Computed values

Compound	System	Functional	Remark	Result
PtSSe-on-SnS$_2$ bilayer, AbC BcA stacked, with the PtSSe layer ordered S-Pt-Se upward	sites lettered from the bottom, anions in capitals, strained to a common lattice	HSE06 on r²SCAN+rVV10 geometries	not checked against measurements	calculated E$_{gap}$ 1.80 eV
Mg and Zr co-doped wurtzite AlN (16.7% and 16.7% of cation sites, respectively)	(0001) film at -3% biaxial strain, one quasi-random Al32Mg8Zr8N48 cell, uniform polarization reversal through the layered hexagonal structure	HSE06 on r²SCAN+rVV10 geometries	-	calculated E$_{gap}$ (at the transition state) 2.05 eV
polar orthorhombic (Pca21) ZrO2 with Ga on 12.5% of the cation sites and compensating vacancies on 3.12% of the O sites	clamped to the polar phase's (001) plane at -2% biaxial strain, in its own lowest orientation, one quasi-random Zr28Ga4O62 cell	DFT (LDA)	not checked against measurements	calculated E$_{gap}$ (counting any defect levels) 3.79 eV
zinc blende AlN co-doped with 8.33% Sr and 8.33% Sn on the cation sites	stress-free, one quasi-random Al40Sr4Sn4N48 cell	r²SCAN+rVV10	the same calculation in HSE06 missed its lab check	calculated E$_{gap}$ (counting any defect levels) 2.03 eV
(In, Gd) co-doped layered hexagonal AlN with 16.7% In and 16.7% Gd on the cation sites, layers held flat	stress-free, one quasi-random Al32In8Gd8N48 cell	HSE06 on r²SCAN+rVV10 geometries	this method missed its lab check; 4f levels left out	calculated E$_{gap}$ (counting any defect levels) 2.64 eV
bilayer of MoSiGeN4 (N-Si-N-Mo-N-Ge-N from the bottom) in AbBcBbA CaAbAaC stacking	sites lettered from the bottom, anions in capitals	HSE06 on r²SCAN+rVV10 geometries	not checked against measurements	calculated E$_{gap}$ 1.21 eV
layered hexagonal (held flat) AlN with Y on 16.7% of the cation sites, with the dopants confined to every second basal plane	stress-free, Al40Y8N48 cell	HSE06 on r²SCAN+rVV10 geometries	this method missed its lab check	calculated E$_{gap}$ (counting any defect levels) 3.24 eV
polar o-HfO$_2$ with 6.25% of the cations replaced by Ag and 4.69% of the O sites left vacant as compensation	stress-free, one quasi-random Hf30Ag2O61 cell	r²SCAN+rVV10	not checked against measurements	calculated E$_{gap}$ (counting any defect levels) 2.81 eV
Ca/W co-doped tetragonal HfO$_2$ (P42/nmc) with 3.12% Ca and 3.12% W on the cation sites	stress-free, one quasi-random Hf30CaWO64 cell	DFT (LDA)	not checked against measurements	calculated E$_{gap}$ (counting any defect levels) 2.74 eV
Hf$_{0.25}$Zr$_{0.75}$O$_2$:Ge (3.12 cat%) in the monoclinic P21/c phase	stress-free, one quasi-random Zr24Hf7GeO64 cell	HSE06 on r²SCAN+rVV10 geometries	not checked against measurements	calculated E$_{gap}$ (counting any defect levels) 5.18 eV
tetragonal P42/nmc ZrO$_2$ co-doped with Y on 3.12% of cation sites and H on 1.56% of anion sites	stress-free, one quasi-random Zr31YO63H cell	DFT-HSE06	not checked against measurements	calculated E$_{gap}$ (counting any defect levels) 5.50 eV
Be and Hf co-doped wurtzite GaN (8.33% and 8.33% of cation sites, respectively)	stress-free, one quasi-random Ga40Be4Hf4N48 cell	HSE06 on r²SCAN+rVV10 geometries	this method missed its lab check	calculated E$_{gap}$ (counting any defect levels) 3.22 eV
barium and tungsten co-doped Hf$_{0.5}$Zr$_{0.5}$O$_2$, monoclinic P21/c polymorph, 6.25% and 6.25% of cation sites respectively	stress-free, one quasi-random Hf14Zr14Ba2W2O64 cell	HSE06 on r²SCAN+rVV10 geometries	not checked against measurements	calculated E$_{gap}$ (counting any defect levels) 4.08 eV
polar orthorhombic (Pca21) Hf$_{0.5}$Zr$_{0.5}$O$_2$ with Y on 6.25% of the cation sites and Ta on 6.25% of the cation sites	clamped to the polar phase's (001) plane at 0% biaxial strain, in its own lowest orientation, one quasi-random Hf14Zr14Y2Ta2O64 cell	DFT (LDA)	not checked against measurements	calculated E$_{gap}$ (counting any defect levels) 3.69 eV
ferroelectric Pca21-phase HfO$_2$ with uncompensated V_O (3.12% of O sites)	(001) film at -2% biaxial strain, Hf32O62 cell, lowest unconstrained path found for polarization reversal in 32 formula units	HSE06 on r²SCAN+rVV10 geometries	-	calculated E$_{gap}$ (at the transition state) 2.29 eV
bilayer of GaSe-type Ga2SSe (S-Ga-Ga-Se from the bottom) on ZrS2 in AbC AbbA stacking	sites lettered from the bottom, anions in capitals, strained to a common lattice	HSE06 on r²SCAN+rVV10 geometries	not checked against measurements	calculated E$_{gap}$ 1.43 eV
polar orthorhombic (Pca21) HfO$_2$ with Si on 3.12% of the cation sites and Ti on 3.12% of the cation sites	stress-free, one quasi-random Hf30SiTiO64 cell	DFT (LDA)	not checked against measurements	calculated E$_{gap}$ (counting any defect levels) 2.93 eV
perovskite SrTiO3 with 1 Ba for Sr and 1 Hf for Ti in 8 formula units	one quasi-random cell, stress-free, space group R3	DD-PBE0 on r²SCAN+rVV10 geometries	not checked against measurements	calculated E$_{gap}$ 3.78 eV
polar orthorhombic (Pca21) Hf0.5Zr0.5O2 with Sr on 3.12% of the cation sites and compensating vacancies on 1.56% of the O sites	(111) film at 0% biaxial strain, one quasi-random Zr16Hf15SrO63 cell, uniform polarization reversal through the tetragonal structure	HSE06 on r²SCAN+rVV10 geometries	-	calculated E$_{gap}$ (at the transition state) 5.43 eV
zinc blende GaN co-doped with 4.17% Sr and 4.17% Zr on the cation sites	stress-free, one quasi-random Ga44Sr2Zr2N48 cell	DFT (LDA)	the same calculation in HSE06 missed its lab check	calculated E$_{gap}$ (counting any defect levels) 1.25 eV
cation-anion co-doped Hf$_{0.5}$Zr$_{0.5}$O$_2$ (Sc on 6.25% of metal sites, H on 3.12% of anion sites) in the antipolar orthorhombic Pbca phase	stress-free, one quasi-random Hf15Zr15Sc2O62H2 cell	r²SCAN+rVV10	not checked against measurements	calculated E$_{gap}$ (counting any defect levels) 4.46 eV
zinc blende Zn0.67Mg0.33O with Sn on 4.17% of the cation sites and compensating vacancies on 4.17% of the cation sites	stress-free, one quasi-random Zn28Mg16Sn2O48 cell	HSE06 on r²SCAN+rVV10 geometries	this method missed its lab check	calculated E$_{gap}$ (counting any defect levels) 2.52 eV
tetragonal (P42/nmc) HfO2 with Tb on 6.25% of the cation sites and compensating vacancies on 1.56% of the O sites	stress-free, one quasi-random Hf30Tb2O63 cell	r²SCAN+rVV10	not checked against measurements; 4f levels left out	calculated E$_{gap}$ (counting any defect levels) 4.98 eV
zinc blende AlN with B on 4.17% of the cation sites and La on 4.17% of the cation sites	stress-free, one quasi-random Al44B2La2N48 cell	HSE06 on r²SCAN+rVV10 geometries	this method missed its lab check	calculated E$_{gap}$ (counting any defect levels) 3.92 eV